PbSn4S5 (#139) by PBEsol -> V/N 24.0 Å³/atom
HfVO4 (I-4m2) by PBE -> V/N 12.6 Å³/atom